Calculated properties

Formula, Case, Functional, Remark, Result
reaction Rh(acac)(cod)* → Rh(cyclo[CH2CH2CHCHCH2CHCHCH])(acac)* + H* on Rh(111) precovered with 11.4 Al per nm², "1.57 nm² cell, acac: acetylacetonate, cod: 1,5-cyclooctadiene", harmonic transition-state theory on RPBE//rev-vdW-DF2, "a bond is so stretched that an adsorbate may be little more than its pieces; the layer has a lower arrangement that the search missed; the search may have missed a lower arrangement of the layer; may be too fast, as any rise to the separated fragments isn't counted", log₁₀ of the forward rate constant k_f (s⁻¹) at 200 °C -2.5; log₁₀ of the forward rate constant k_f (s⁻¹) at 300 °C 0.2; log₁₀ of the forward rate constant k_f (s⁻¹) at 400 °C 2.1
H elimination from adsorbed SiH2Cl2 to adsorbed SiHCl2 on Si-terminated IrSi(011) (lattice axes b < a < c) carrying 5.1 F/nm², 1.57 nm² surface supercell, harmonic transition-state theory on r2SCAN+rVV10//rev-vdW-DF2, the same calculation in rev-vdW-DF2 missed its lab check on clean surfaces' barriers; it may split as it lands, log₁₀ of the forward rate constant k_f (s⁻¹) at 200 °C 11.4; log₁₀ of the forward rate constant k_f (s⁻¹) at 300 °C 11.5; log₁₀ of the forward rate constant k_f (s⁻¹) at 400 °C 11.6
the reaction SiH3N(CH3)2* → N(CH3)2* + SiH3* on Si-terminated NbSi2(10-12) precovered with 16.9 Nb per nm², 1.53 nm² cell, harmonic transition-state theory on RPBE//rev-vdW-DF2, "the surface itself rearranges; the layer rearranges into a lower form than its reference; an adsorbed state may be short-lived; it may split as it lands; counts from the reactant's rearranged layer; the layer is metastable; only an estimate, as no saddle converged; may be too fast, as any rise to the separated fragments isn't counted", log₁₀ of the forward rate constant k_f (s⁻¹) at 200 °C 8.6; log₁₀ of the forward rate constant k_f (s⁻¹) at 300 °C 9.3; log₁₀ of the forward rate constant k_f (s⁻¹) at 400 °C 9.8
reaction Ti(CH3)Cl3* → TiCl3* + CH3* on Si-terminated C54-TiSi2(111) precovered with 8.8 CH3 per nm², 1.36 nm² surface supercell, harmonic transition-state theory on optB88-vdW//rev-vdW-DF2, "the same calculation in rev-vdW-DF2 missed its lab check on clean surfaces' barriers; the surface itself rearranges; an adsorbed state may be short-lived; it may split as it lands; the layer rearranges into a higher form than its reference, and a lower one may exist; may include a further rebuilding of the surface; only an estimate, as no saddle converged; may be too fast, as any rise to the separated fragments isn't counted", log₁₀ of the forward rate constant k_f (s⁻¹) at 200 °C -15.1; log₁₀ of the forward rate constant k_f (s⁻¹) at 300 °C -10.6; log₁₀ of the forward rate constant k_f (s⁻¹) at 400 °C -7.4
elementary step Pt(CH3)2(CO)2* + * → Pt(CH2)(CH3)(CO)2* + H* on Pt(111), -, harmonic transition-state theory on optB88-vdW//rev-vdW-DF2, the same calculation in rev-vdW-DF2 missed its lab check on barriers, log₁₀ of the forward rate constant k_f (s⁻¹) at 200 °C 3.0; log₁₀ of the forward rate constant k_f (s⁻¹) at 300 °C 4.7; log₁₀ of the forward rate constant k_f (s⁻¹) at 400 °C 5.9; log10 of the reactive sticking coefficient at 300 °C 0.0
step HCOOH* → HCO* + OH* on the (10-15) surface of ruthenium precovered with 1.8 (EtCp) per nm², 1.69 nm² surface supercell, harmonic transition-state theory on r2SCAN+rVV10//rev-vdW-DF2, the same calculation in rev-vdW-DF2 missed its lab check on clean surfaces' barriers; an adsorbed state may be short-lived, log₁₀ of the forward rate constant k_f (s⁻¹) at 200 °C 7.3; log₁₀ of the forward rate constant k_f (s⁻¹) at 300 °C 8.4; log₁₀ of the forward rate constant k_f (s⁻¹) at 400 °C 9.1
the reaction Al(CH3)2Cl* → Al(CH3)2* + Cl* on Al-terminated Al3Ti(110) precovered with 10.0 Cl per nm², 1.4 nm² cell, harmonic transition-state theory on RPBE//rev-vdW-DF2, "the surface itself rearranges; the layer rearranges into a lower form than its reference; an adsorbed state may be short-lived; counts from the reactant's rearranged layer; may include a further rebuilding of the surface; may be too fast, as any rise to the separated fragments isn't counted; the reactant is unbound in this method, so this means little", log₁₀ of the forward rate constant k_f (s⁻¹) at 200 °C 11.8; log₁₀ of the forward rate constant k_f (s⁻¹) at 300 °C 11.9; log₁₀ of the forward rate constant k_f (s⁻¹) at 400 °C 12.0
Ni(tmeda)Cl2* + AlI2* → Ni(tmeda)Cl* + AlClI2* on the Al-terminated NiAl(100) surface, tmeda: tetramethylethylenediamine, harmonic transition-state theory on r2SCAN+rVV10//rev-vdW-DF2, "the same calculation in rev-vdW-DF2 missed its lab check on barriers; an adsorbate has partly split; the barrier may be far too high, as the path may not begin at the reactant's lowest pose; only an estimate, as no saddle converged; further bonds break past the saddle", "log₁₀(k_1/s⁻¹), forward step, per site with θ = 1 for each adsorbed reactant, T = 200 °C 0.5; log₁₀(k_1/s⁻¹), forward step, per site with θ = 1 for each adsorbed reactant, T = 300 °C 2.7; log₁₀(k_1/s⁻¹), forward step, per site with θ = 1 for each adsorbed reactant, T = 400 °C 4.3"
SiCl3I* → SiCl3* + I* on the Mo/Si-terminated (110) surface of tetragonal MoSi2, -, harmonic transition-state theory on rev-vdW-DF2, this method missed its lab check on barriers, "log₁₀ of the forward rate constant k_f (s⁻¹) at 200 °C 10.8; log₁₀ of the forward rate constant k_f (s⁻¹) at 300 °C 11.0; log₁₀ of the forward rate constant k_f (s⁻¹) at 400 °C 11.2; log10 of the reverse rate constant in s⁻¹ at 300 °C, per site at unit coverages 7.0; log10 of the reactive sticking coefficient at 300 °C 0.0"
MoF6* → MoF5* + F* on Mo(321) precovered with 10.8 F/nm², 1.11 nm² surface supercell, harmonic transition-state theory on optB88-vdW//rev-vdW-DF2, "the same calculation in rev-vdW-DF2 missed its lab check on clean surfaces' barriers; it may split as it lands; may be too fast, as any rise to the separated fragments isn't counted", log₁₀ of the forward rate constant k_f (s⁻¹) at 200 °C 9.8; log₁₀ of the forward rate constant k_f (s⁻¹) at 300 °C 10.2; log₁₀ of the forward rate constant k_f (s⁻¹) at 400 °C 10.5
reaction CuI* → Cu* + I* on Al/Cu-terminated η2-CuAl(001) (axes b < c < a), -, harmonic transition-state theory on r2SCAN+rVV10//rev-vdW-DF2, the same calculation in rev-vdW-DF2 missed its lab check on barriers; the saddle has no imaginary mode on a rigid slab, "log₁₀ of the forward rate constant k_f (s⁻¹) at 200 °C 5.7; log₁₀ of the forward rate constant k_f (s⁻¹) at 300 °C 6.8; log₁₀ of the forward rate constant k_f (s⁻¹) at 400 °C 7.6; log10 of the reverse rate constant in s⁻¹ at 300 °C, per site at unit coverages 11.3; log10 of the reactive sticking coefficient at 300 °C 0.0"
reaction AlCpI* → Al(Cp)* + I* on Al/Rh-terminated RhAl(110), -, harmonic transition-state theory on rev-vdW-DF2, "this method missed its lab check on barriers; an adsorbate's ring lies on the surface, and has nearly left its metal; the barrier may be far too high, as the path may not begin at the reactant's lowest pose", log₁₀ of the forward rate constant k_f (s⁻¹) at 200 °C 8.6; log₁₀ of the forward rate constant k_f (s⁻¹) at 300 °C 9.5; log₁₀ of the forward rate constant k_f (s⁻¹) at 400 °C 10.2
the reaction Ir(cyclo[CCH2CH2CHCHCH2CH2CH])* → Ir* + cyclo[CCH2CH2CHCHCH2CH2CH]* on Ir(111) precovered with 3.9 N per nm², 1.03 nm² cell, harmonic transition-state theory on RPBE//rev-vdW-DF2, a lower path may have been missed; DFT didn't follow the whole path; the saddle is mainly another motion than the bond's breaking, log₁₀ of the forward rate constant k_f (s⁻¹) at 200 °C -21.2; log₁₀ of the forward rate constant k_f (s⁻¹) at 300 °C -15.2; log₁₀ of the forward rate constant k_f (s⁻¹) at 400 °C -10.9
reaction Ru(acac)2(CO)2* → Ru(acac)2(CO)* + CO* on Al-terminated RuAl(100) precovered with 11.2 H per nm², "1.61 nm² cell, acac: acetylacetonate", harmonic transition-state theory on optB88-vdW//rev-vdW-DF2, "the same calculation in rev-vdW-DF2 missed its lab check on clean surfaces' barriers; may be too fast, as any rise to the separated fragments isn't counted", log₁₀ of the forward rate constant k_f (s⁻¹) at 200 °C 2.9; log₁₀ of the forward rate constant k_f (s⁻¹) at 300 °C 4.8; log₁₀ of the forward rate constant k_f (s⁻¹) at 400 °C 6.1
reaction H2O* + O* → 2 OH* on Al-terminated D023-ZrAl3(110), -, harmonic transition-state theory on rev-vdW-DF2, "this method missed its lab check on barriers; the barrier may be too low, as DFT didn't follow the whole path", "log₁₀(k_1/s⁻¹), forward step, per site with θ = 1 for each adsorbed reactant, T = 200 °C 11.1; log₁₀(k_1/s⁻¹), forward step, per site with θ = 1 for each adsorbed reactant, T = 300 °C 11.3; log₁₀(k_1/s⁻¹), forward step, per site with θ = 1 for each adsorbed reactant, T = 400 °C 11.3; log10 of the reverse rate constant in s⁻¹ at 300 °C, per site at unit coverages 4.3"
splitting of adsorbed SiH2Cl2 into adsorbed SiHCl2 and one hydrogen adatom on Si-terminated TaSi2(10-12) with silicon predeposited at an areal density of 11.8 atoms/nm², 1.53 nm² surface supercell, harmonic transition-state theory on r2SCAN+rVV10//rev-vdW-DF2, the same calculation in rev-vdW-DF2 missed its lab check on clean surfaces' barriers, "log₁₀ of the forward rate constant k_f (s⁻¹) at 200 °C 4.6; log₁₀ of the forward rate constant k_f (s⁻¹) at 300 °C 5.9; log₁₀ of the forward rate constant k_f (s⁻¹) at 400 °C 6.9; log10 of the reverse rate constant in s⁻¹ at 300 °C, per site at unit coverages -4.0; log10 of the reactive sticking coefficient at 300 °C -6.0"